Within hybrid DFT (HSE06), the (110) surface plane of HfNbTi₃C₅ (space group I4mm) (film thickness 4.4 Å) is found to have a density of states within about 0.2 eV of the Fermi level of 0.192 states/eV per atom.

Within DFT (LDA), the (101̄1) surface plane of bcc V (film thickness 10.2 Å) is found to have a density of states within about 0.2 eV of the Fermi level of 1.665 states/eV per atom.

Within DFT (r2SCAN), the (101̄0) surface plane of CrPdP (space group P6̄2m) (film thickness 16.4 Å) is found to have a density of states within about 0.2 eV of the Fermi level of 0.346 states/eV per atom, a spin polarisation near the Fermi level of 21.06 % and a largest spin moment on one atom of 3.518 μB.

The (110) surface plane of CaIr₂Sn₂ (space group P4/nmm) (film thickness 6.5 Å) was studied in DFT (r2SCAN), where its density of states within about 0.2 eV of the Fermi level equals 0.490 states/eV per atom.

FePd₂Ni₅ (space group I4/mmm) was studied in HSE12s, where its density of states within about 0.2 eV of the Fermi level equals 0.335 states/eV per atom and its spin polarisation near the Fermi level equals -36.81 %.

Within DFT (r2SCAN), the (101̄1) surface plane of hexagonal YSi₂ (film thickness 15.7 Å) is found to have a density of states within about 0.2 eV of the Fermi level of 0.496 states/eV per atom.

ScZrRuCo (space group P4mm) was studied in mBEEF, where its density of states within about 0.2 eV of the Fermi level equals 0.400 states/eV per atom, its mean Fermi velocity equals 4.587 10⁵ m/s and its spin polarisation near the Fermi level equals 29.96 %.

RuIr2Co2 (space group P-3m1) was studied in OFR2, where its density of states within about 0.2 eV of the Fermi level equals 0.897 states/eV per atom, its spin polarisation near the Fermi level equals -11.61 % and its largest spin moment on one atom equals 1.732 μB.